First-principles data

## cleavage of SiH$_3$N(CH$_3$)$_2$* into SiH$_2$N(CH$_3$)$_2$* and H* on the (111) face of Ni/Si-terminated NiSi predosed with 0.6 iPr-dad per square nanometre, 1.54 nm² cell, iPr-dad: 1,4-diisopropyl-1,4-diazabutadiene
harmonic transition-state theory on rev-vdW-DF2 results
remark: this method missed its lab check on clean surfaces' barriers; may be too fast, as any rise to the separated fragments isn't counted
log10 of the probability of reaction per impinging gas molecule at 300 °C, provided the layer does not block it: 0.0

## reaction Co(acac)2* → Co(CH3C(O)CHC(CH2)O)(acac)* + H* on Co/Si-terminated CoSi(100) precovered with 3.8 I per nm², 1.56 nm² cell, acac: acetylacetonate
harmonic transition-state theory on optB88-vdW//rev-vdW-DF2 results
remark: the same calculation in rev-vdW-DF2 missed its lab check on clean surfaces' barriers; the barrier may be too high, as the path starts above the reactants' lowest state; the search may have missed a lower arrangement of the layer; may be too fast, as any rise to the separated fragments isn't counted
log10 of the probability of reaction per impinging gas molecule at 300 °C, provided the layer does not block it: -0.1